Crystal, Symmetry, Case, Functional, Remark, Result
otherwise hydrogen-terminated Si(001) 2x1 surface, -, "reaction GeH3* → GeH* + H2(g) (elimination from an adsorbed fragment; the group's H leaves with one of its own H atoms) at the two atoms of one dimer (Ge-GeH3 and Ge-H), cell cross-section 2.36 nm² parallel to the surface", RPBE//r²SCAN+rVV10, not checked against measurements; a lower path may exist, activation barrier 1.81 eV; reverse barrier (from the adsorbed products) 0.60 eV
ferroelectric orthorhombic hafnia, -, "B atom occupying an O lattice site (BO), Wyckoff 4a site, coordinated by 3 Hf and 1 O, mean neighbour distance 2.21 Å", HSE06, -, "distance from the B atom to its nearest neighbour, O (charge +1) 1.52 Å; displacement of the B atom from the lattice site (charge +1) 1.21 Å; distance from the B atom to its nearest neighbour, O (charge 0) 1.53 Å; displacement of the B atom from the lattice site (charge 0) 0.94 Å; distance from the B atom to its nearest neighbour, O (charge -1) 1.59 Å; displacement of the B atom from the lattice site (charge -1) 1.00 Å"
4H-SiC, P63mc, "C on Si's site next to interstitial C, 4H polytype, charge +2, Cs symmetry, local vibrational mode: the 2nd highest of 5", r2SCAN, -, harmonic wavenumber 1160 cm-1; harmonic wavenumber (¹³C in place of ¹²C at both of the defect's C) 1135 cm-1
the reaction BH2N(C(CH3)(NCH3))(CH3)* → BHN(C(CH3)(NCH3))(CH3)* + H* on Ru(10-15), -, -, harmonic transition-state theory on rev-vdW-DF2, this method missed its lab check on barriers, log10 of the forward rate constant in s⁻¹ (200 °C) 12.3; log10 of the forward rate constant in s⁻¹ (300 °C) 12.4; log10 of the forward rate constant in s⁻¹ (400 °C) 12.5; log10 of the reaction probability per collision from the gas (300 °C) 0.0
"Al2O3(0001) (α phase, clean surface)", -, "Ge atom (in Cl3Ge; bonded to 3 Cl, and to O of the surface) of reacted GeCl4 (split into Cl3Ge (on Al and O) and Cl (on Al)), 0.73 nm⁻² coverage", r²SCAN on r²SCAN+rVV10 geometries, "other products may be lower; less sure, as electrons probably drifted into a level that the hole pulls down", "Bader charge of Ge (with the core hole, counting its charge) 2.12 e; adsorbate's gain of Bader electrons with the core hole (which overstates the charge transfer) 0.31"
"(Mg, Hf)-codoped wurtzite AlN (12.5% and 12.5% of cation sites, respectively) with consecutive basal planes filled in turn by the dopants", -, fully relaxed Al36Mg6Hf6N48 supercell, r²SCAN+rVV10, -, mean Bader charge of Mg 1.69 e; mean Bader charge of Al 2.49 e; mean Bader charge of Hf 2.25 e; mean Bader charge of N -2.36 e
anatase polymorph of TiO2, -, "(001) film at 50% of the full misfit strain on CaRuO3, space group I41/amd", r²SCAN+rVV10, not checked against measurements, share of O in the valence band edge 0.97; share of Ti in the conduction band edge 0.98
"In-Ga-Zn oxide (amorphous, 2:1:1 metal atomic ratio)", -, "O atom (neighbours Ga at 1.94 Å (which has 5 O), Zn at 1.98 Å (4 O), In at 2.29 Å (5 O), In at 2.33 Å (5 O); 2.51 Å from the defect) at an O vacancy holding one H (charge +1; as H on metal; the missing O was bonded to 1 In, 1 Ga and 1 Zn; nearest metals Ga at 1.7 Å, Zn at 2.1 Å, In at 2.1 Å, In at 3.6 Å and In at 3.8 Å)", r2SCAN, such values missed their lab check; a learned potential made the glass, quadrupole coupling C_Q of ¹⁷O -3.27 MHz; field-gradient asymmetry η 0.61
low quartz (silicon dioxide), -, "complex of a native O interstitial and a C atom occupying a Si lattice site (O_i–C_Si), charge 0, C1 symmetry, local vibrational mode: the highest of 5, in a phonon gap", HSE06 at r²SCAN's lattice, "its lab check passed, but had no case like this", harmonic wavenumber 1088 cm-1
Cr2Ti, Fd-3m, r2SCAN lattice parameters and atomic positions, LAK + Boltzmann transport with a constant mean free path, the same calculation in r2SCAN missed its lab check; the mean Hall coefficient's sign depends on the scattering that is assumed, ordinary weak-field Hall coefficient at 295 K (negative if electron-like) -2.34 ×10⁻¹⁰ m³/C
amorphous-phase InGaZnO4, -, "O atom (bonded to 1 In, 1 Ga and 1 Zn; 3.21 Å from the defect) at interstitial H (charge +1; as a hydroxyl; nearest metals Zn at 2.4 Å, Zn at 2.5 Å, Zn at 2.6 Å, In at 2.7 Å and Zn at 2.9 Å)", LAK on r²SCAN geometries, "such values missed their lab check; a learned potential made the glass; includes a lasting rearrangement of the glass; the sign means little, as η is near 1", quadrupole coupling C_Q of ¹⁷O -2.59 MHz
substitution equilibrium [Hf(OH)6]²⁻ + C4H6O6 ⇄ [Hf(C4H3O6)(OH)3(H2O)]²⁻ + 2 H2O in aqueous medium, -, "ligand, in any protonation state: L-tartrate", PBE0-D3(BJ)/SMD//B3LYP-D4 with 12 explicit outer waters, "not checked against measurements, and ωB97M-V/SMD's mean absolute error on binding constants is 1.8 log units; a structure keeps a stray imaginary mode", log10 of the equilibrium constant at 25 °C 18.1
*WO(OH) → *WO2 + *H over W(110), -, -, optB88-vdW//rev-vdW-DF2, the same calculation in rev-vdW-DF2 missed its lab check, activation barrier from the adsorbed reactant 0.72 eV
the C54 TiSi2(001) / 15.3 O atoms per nm² / C54 TiSi2(001) junction, -, "listed from the bottom up, close-packed rows parallel, with a the shortest axis and c the longest", r2SCAN, this method missed its lab check; an idealized interface; the parted faces rebuild; a lower structure may exist, work of separation (at the weakest cut) 1.03 J/m²
"In-Ga-Zn oxide (amorphous, 4:2:3 metal atomic ratio)", -, "O atom (neighbours Ga at 1.84 Å (which has 4 O), Ga at 1.86 Å (4 O), Ga at 1.94 Å (5 O)), quenched sample no. 4, free of defects, convolved with a 1 eV broadening function, energies calibrated on the observed peak of ZnO", r²SCAN with half a core hole, such values missed their lab check; a learned potential made the glass, onset of the O K-edge absorption (where the cross-section reaches 0.25 Mb) 532.86 eV; centroid of the O K-edge absorption (over 528 to 548 eV) 539.45 eV; peak energy of the O K-edge absorption (1st of 2 peaks) 537.3 eV; peak energy of the O K-edge absorption (2nd of 2 peaks) 540.1 eV
hydroxylated monoclinic ZrO2 (-111) facet with 4.5 μ-OH groups per nm², -, "F atom (bonded to Zr of the surface; F-surface Zr 2.20 Å) of reacted NF3 (split into NO (with O from the slab, with no bond to the surface) and 3 × F (on Zr)), 0.75 nm⁻² coverage", PBEsol ΔSCF on r²SCAN+rVV10 geometries, "not checked against measurements; other products may be lower; less sure, as electrons probably drifted into a level that the hole pulls down", core-level F 1s binding-energy shift (relative to F bonded to N in gaseous NF3) -5.95 eV